DFT results

Boltzmann equation in r2SCAN+rVV10 predicts that tetragonal ZrTiRu₄Sn₂ intermetallic (space group P4/mmm) (temperature: 300) has an average phonon linewidth-to-frequency ratio at room temperature from the Boltzmann transport equation with r2SCAN of 0.26 % and a fraction of the phonon thermal conductivity carried by interband tunneling at room temperature (r2SCAN BTE) of 0.86 %.
Boltzmann equation in r2SCAN gives tetragonal Al₈Si₁₅As₉ (space group P4̄m2) (temperature: 300) an average phonon linewidth-to-frequency ratio at room temperature from the Boltzmann transport equation with r2SCAN of 0.30 % and a fraction of the phonon thermal conductivity carried by interband tunneling at room temperature (r2SCAN BTE) of 1.00 %.
Boltzmann equation in r2SCAN gives tetragonal CuAg₂AsSe₄ (space group I4̄2m) (temperature: 300) an average phonon linewidth-to-frequency ratio at room temperature from the Boltzmann transport equation with r2SCAN of 9.80 %.
Boltzmann equation in r2SCAN predicts that rhombohedral MoBO₃ (space group R3̄c) (temperature: 300) has an average phonon linewidth-to-frequency ratio at room temperature from the Boltzmann transport equation with r2SCAN of 0.64 % and a fraction of the phonon thermal conductivity carried by interband tunneling at room temperature (r2SCAN BTE) of 1.29 %.
Boltzmann equation in r2SCAN predicts that Pb3(AsO4)2 (space group P21/c) (temperature: 300) has an average phonon linewidth-to-frequency ratio at room temperature from the Boltzmann transport equation with r2SCAN of 10.60 %.
Boltzmann equation in r2SCAN+rVV10 predicts that AgHg2GaSe4 (space group I-42m) (temperature: 300) has an average phonon linewidth-to-frequency ratio at room temperature from the Boltzmann transport equation with r2SCAN of 12.23 %.
Boltzmann equation in r2SCAN gives AuIn5S8 (space group F-43m) (temperature: 300) an average phonon linewidth-to-frequency ratio at room temperature from the Boltzmann transport equation with r2SCAN of 11.98 %.
Boltzmann equation in r2SCAN+rVV10 predicts that triclinic TaAgRbCsTe₄ (space group P1̄) (temperature: 300) has an average phonon linewidth-to-frequency ratio at room temperature from the Boltzmann transport equation with r2SCAN of 9.31 %.